{"formula": "monoclinic ordered Mg0.2Zn0.8O", "sg": "Cm", "case": "temperature: 300", "xc": "DFT-HSE06", "lattice thermal cond. κ_latt ∥ c (T = 300 K, HSE06, Boltzmann eq.) [W/mK]": 26.37}
{"formula": "Ta2W2O11", "sg": "R-3m", "xc": "DFT-HSE06", "calculated electronic band gap [eV]": 4.32}